Simulation summary

Within detailed balance with unit sticking on optB88-vdW//rev-vdW-DF2, Al(C2H5)F2 adsorbed on Al-terminated Ni2Al3(10-11) (remark: the same calculation in rev-vdW-DF2 missed its lab check on binding energies) is found to have a lg(k_des/s⁻¹) at T = 200 °C of -7.9, a lg(k_des/s⁻¹) at T = 300 °C of -3.5 and a lg(k_des/s⁻¹) at T = 400 °C of -0.4.

surface-bound CH3CHCH2 on aluminum-terminated NiAl(100) was studied in detailed balance with unit sticking on RPBE//rev-vdW-DF2 (remark: the same calculation in rev-vdW-DF2 missed its lab check on binding energies), where its lg(k_des/s⁻¹) at T = 200 °C equals 7.2, its lg(k_des/s⁻¹) at T = 300 °C equals 9.0 and its lg(k_des/s⁻¹) at T = 400 °C equals 10.2.